Task: estimate the GGA-PBEsol result for HfO₂ + 6.25 at.% Y + 3.12 at.% W (cation basis), orthorhombic Pbca, antipolar (no applied stress, one SQS realization with cell contents Hf₂₉Y₂WO₆₄) (remark: not checked against measurements).
Answer: shortest edge of the pseudocubic cell 5.006 Å, middle edge of the pseudocubic cell 5.060 Å and longest edge of the pseudocubic cell 5.227 Å

Task: estimate the GGA-PBEsol result for Hf₀.₅Zr₀.₅O₂:La (Pca2₁, 12.5% cation-site substitution, 3.12% of O sites vacant for charge balance) (lattice-matched to the polar phase's (001) plane under -2% biaxial strain, own minimum-energy orientation, cation disorder from a single Hf₁₄Zr₁₄La₄O₆₂ SQS) (remark: not checked against measurements).
Answer: shortest edge of the pseudocubic cell 5.004 Å, middle edge of the pseudocubic cell 5.173 Å and longest edge of the pseudocubic cell 5.311 Å

Task: estimate the r2SCAN+rVV10 result for Be:HfO₂ in the non-polar Pbcn phase, with Be on 3.12% of cation sites and compensating V_O on 1.56% of O sites (lattice-matched to the polar phase's (001) plane under 0% biaxial strain, own minimum-energy orientation, cation disorder from a single Hf₃₁BeO₆₃ SQS) (remark: not checked against measurements).
Answer: shortest edge of the pseudocubic cell 5.032 Å, middle edge of the pseudocubic cell 5.232 Å and longest edge of the pseudocubic cell 5.577 Å

Task: estimate the r²SCAN result for the polar Pca2₁ phase of ZrO₂ with 6.25 cat.% Al and 6.25 cat.% Ta (lattice-matched to the polar phase's (001) plane under 0% biaxial strain, own minimum-energy orientation, cation disorder from a single Zr₂₈Al₂Ta₂O₆₄ SQS) (remark: not checked against measurements).
Answer: shortest edge of the pseudocubic cell 5.030 Å, middle edge of the pseudocubic cell 5.071 Å and longest edge of the pseudocubic cell 5.295 Å

Q: What does GGA-PBEsol give for antipolar Pbca HfO₂ co-doped with 12.5% Al and 6.25% Si on the cation sublattice and charge-compensated by 3.12% vacancies on the O sublattice (no applied stress, one SQS realization with cell contents Hf₂₆Al₄Si₂O₆₂) (remark: not checked against measurements)?
A: The shortest edge of the pseudocubic cell is 4.942 Å, the middle edge of the pseudocubic cell is 5.012 Å and the longest edge of the pseudocubic cell is 5.147 Å.

Task: estimate the LDA result for antipolar orthorhombic (Pbca) ZrO2 with Se on 1.56% of the anion sites (fully relaxed Zr₃₂O₆₃Se supercell) (remark: not checked against measurements).
Answer: shortest edge of the pseudocubic cell 5.010 Å, middle edge of the pseudocubic cell 5.043 Å and longest edge of the pseudocubic cell 5.233 Å

Q: What does HSE give for the P21/c monoclinic phase of HfO₂ with Mg dopants on 3.12% of cation sites and Nb co-dopants on 6.25% (no applied stress, one SQS realization with cell contents Hf₂₉Nb₂MgO₆₄) (remark: not checked against measurements)?
A: The shortest edge of the pseudocubic cell is 5.112 Å, the middle edge of the pseudocubic cell is 5.160 Å and the longest edge of the pseudocubic cell is 5.295 Å.

Task: estimate the r2SCAN+rVV10 result for ZrO₂:Ga (Pca2₁, 6.25% cation-site substitution, 1.56% of O sites vacant for charge balance) (lattice-matched to the polar phase's (111) plane under +2% biaxial strain, own minimum-energy orientation, cation disorder from a single Zr₃₀Ga₂O₆₃ SQS) (remark: not checked against measurements).
Answer: shortest edge of the pseudocubic cell 5.083 Å, middle edge of the pseudocubic cell 5.100 Å and longest edge of the pseudocubic cell 5.309 Å

Q: What does r2SCAN+rVV10 give for HfO₂:Ba (Pca2₁, 6.25% cation-site substitution, 3.12% of O sites vacant for charge balance) (lattice-matched to the polar phase's (111) plane under -2% biaxial strain, own minimum-energy orientation, cation disorder from a single Hf₃₀Ba₂O₆₂ SQS) (remark: not checked against measurements)?
A: The shortest edge of the pseudocubic cell is 4.972 Å, the middle edge of the pseudocubic cell is 5.066 Å and the longest edge of the pseudocubic cell is 5.239 Å.

Task: estimate the GGA-PBEsol result for HfO₂:Sc (Pca2₁, 6.25% cation-site substitution, 1.56% of O sites vacant for charge balance) (lattice-matched to the polar phase's (111) plane under -3% biaxial strain, own minimum-energy orientation, cation disorder from a single Hf₃₀Sc₂O₆₃ SQS) (remark: not checked against measurements).
Answer: shortest edge of the pseudocubic cell 4.973 Å, middle edge of the pseudocubic cell 5.008 Å and longest edge of the pseudocubic cell 5.151 Å

Q: What does r2SCAN+rVV10 give for La+V co-substituted Hf₀.₅Zr₀.₅O₂ with the tetragonal P42/nmc structure (cation-site fractions: 9.38% La, 9.38% V) (no applied stress, one SQS realization with cell contents Hf₁₃Zr₁₃La₃V₃O₆₄) (remark: not checked against measurements; the tetragonal cell is distorted, and is tetragonal only on average)?
A: The shortest edge of the pseudocubic cell is 5.119 Å, the middle edge of the pseudocubic cell is 5.152 Å and the longest edge of the pseudocubic cell is 5.215 Å.

Q: What does LDA give for polar orthorhombic (Pca21) ZrO2 with Zn on 3.12% of the cation sites and compensating vacancies on 1.56% of the O sites (clamped to the polar phase's (111) plane at -2% biaxial strain, in its own lowest orientation, one quasi-random Zr31ZnO63 cell) (remark: not checked against measurements)?
A: The shortest edge of the pseudocubic cell is 4.984 Å, the middle edge of the pseudocubic cell is 5.009 Å and the longest edge of the pseudocubic cell is 5.167 Å.

Q: What does r²SCAN give for Mg-substituted Pbca Hf₀.₅Zr₀.₅O₂ (3.12% of cation sites) carrying both compensating (1.56%) and uncompensated (1.56%) vacancies on the O sublattice (no applied stress, one SQS realization with cell contents Zr₁₆Hf₁₅MgO₆₂) (remark: not checked against measurements)?
A: The shortest edge of the pseudocubic cell is 5.027 Å, the middle edge of the pseudocubic cell is 5.090 Å and the longest edge of the pseudocubic cell is 5.239 Å.

Q: What does r2SCAN+rVV10 give for Sc+V co-substituted HfO₂ with the tetragonal P42/nmc structure (cation-site fractions: 9.38% Sc, 9.38% V) (no applied stress, one SQS realization with cell contents Hf₂₆Sc₃V₃O₆₄) (remark: not checked against measurements; the tetragonal cell is distorted, and is tetragonal only on average)?
A: The shortest edge of the pseudocubic cell is 5.012 Å, the middle edge of the pseudocubic cell is 5.063 Å and the longest edge of the pseudocubic cell is 5.192 Å.

Task: estimate the GGA-PBEsol result for monoclinic (P21/c) Hf₀.₅Zr₀.₅O₂ with Sc on 3.12% of cation sites and F on 1.56% of anion sites (no applied stress, one SQS realization with cell contents Zr₁₆Hf₁₅ScO₆₃F) (remark: not checked against measurements).
Answer: shortest edge of the pseudocubic cell 5.115 Å, middle edge of the pseudocubic cell 5.190 Å and longest edge of the pseudocubic cell 5.285 Å

Task: estimate the r2SCAN+rVV10 result for monoclinic (P21/c) HfO₂ with La on 3.12% of cation sites and H on 1.56% of anion sites (no applied stress, one SQS realization with cell contents Hf₃₁LaO₆₃H) (remark: not checked against measurements).
Answer: shortest edge of the pseudocubic cell 5.109 Å, middle edge of the pseudocubic cell 5.197 Å and longest edge of the pseudocubic cell 5.268 Å

Task: estimate the LDA result for polar orthorhombic (Pca21) HfO₂ with Ti on 6.25% of the cation sites (lattice-matched to the polar phase's (111) plane under -2% biaxial strain, own minimum-energy orientation, cation disorder from a single Hf₃₀Ti₂O₆₄ SQS) (remark: not checked against measurements).
Answer: shortest edge of the pseudocubic cell 4.928 Å, middle edge of the pseudocubic cell 4.941 Å and longest edge of the pseudocubic cell 5.126 Å

Task: estimate the r2SCAN+rVV10 result for Sc-doped, O-deficient tetragonal Hf₀.₇₅Zr₀.₂₅O₂ (P42/nmc) with Sc on 12.5% of cation sites and compensating vacancies on 3.12% of O sites (no applied stress, one SQS realization with cell contents Hf₂₁Zr₇Sc₄O₆₂) (remark: not checked against measurements).
Answer: shortest edge of the pseudocubic cell 5.057 Å, middle edge of the pseudocubic cell 5.060 Å and longest edge of the pseudocubic cell 5.122 Å

Q: What does GGA-PBEsol give for Hf₀.₅Zr₀.₅O₂:Gd (Pca2₁, 12.5% cation-site substitution, 3.12% of O sites vacant for charge balance) (lattice-matched to the polar phase's (001) plane under +2% biaxial strain, own minimum-energy orientation, cation disorder from a single Hf₁₄Zr₁₄Gd₄O₆₂ SQS) (remark: not checked against measurements)?
A: The shortest edge of the pseudocubic cell is 5.023 Å, the middle edge of the pseudocubic cell is 5.182 Å and the longest edge of the pseudocubic cell is 5.362 Å.

Q: What does GGA-PBEsol give for ZrO₂ + 9.38 at.% Ga + 9.38 at.% V (cation basis), orthorhombic Pbca, antipolar (no applied stress, one SQS realization with cell contents Zr₂₆Ga₃V₃O₆₄) (remark: not checked against measurements)?
A: The shortest edge of the pseudocubic cell is 4.986 Å, the middle edge of the pseudocubic cell is 5.054 Å and the longest edge of the pseudocubic cell is 5.212 Å.

Task: estimate the r2SCAN+rVV10 result for La-Nb co-doped Pbcn HfO₂ (6.25 cat.% La, 6.25 cat.% Nb) (lattice-matched to the polar phase's (001) plane under -2% biaxial strain, own minimum-energy orientation, cation disorder from a single Hf₂₈La₂Nb₂O₆₄ SQS) (remark: not checked against measurements).
Answer: shortest edge of the pseudocubic cell 4.957 Å, middle edge of the pseudocubic cell 5.152 Å and longest edge of the pseudocubic cell 5.643 Å